Calculated properties

Crystal & Symmetry & Method & Result \\
\hline
K2Li2SnTe4 & No. 42 & r2SCAN+rVV10 & energy above the ground-state hull 7 meV per atom; cohesive energy per atom 3.01 eV/atom; ρ_calc 4.26 g/cm^3; energy of formation including the spin-orbit interaction -0.940 eV/atom \\
Mn2AlCr3Se8 & No. 166 & r2SCAN & energy above the ground-state hull 7 meV per atom; cohesive energy per atom 3.83 eV/atom; ρ_calc 5.06 g/cm^3 \\